the reaction cyclo[C(CHC)CHCHCHCH]* → CHCHCHC(CH)CHC* on Ru(0001) precovered with 3.9 O per nm², 1.02 nm² cell | optB88-vdW//rev-vdW-DF2 (remark: the same calculation in rev-vdW-DF2 missed its lab check on clean surfaces' barriers; the layer rearranges into a higher form than its reference, and a lower one may exist) | activation barrier from the adsorbed reactant: 1.21 eV | reverse activation barrier from the adsorbed product: 0.51 eV
N₂H₄* → NH₂NH* + H* on Mo(110) already carrying 8.0 × 10¹⁴ O adatoms/cm², slab area 1.12 × 10⁻¹⁴ cm² per cell | optB88-vdW//rev-vdW-DF2 (remark: the same calculation in rev-vdW-DF2 missed its lab check on clean surfaces' barriers; the barrier may be too high, as the path starts above the reactants' lowest state) | activation barrier from the adsorbed reactant: 1.11 eV | reverse activation barrier from the separately adsorbed products: 1.77 eV | energy of the transition state less that on the clean surface, both relative to the gas: 0.42 eV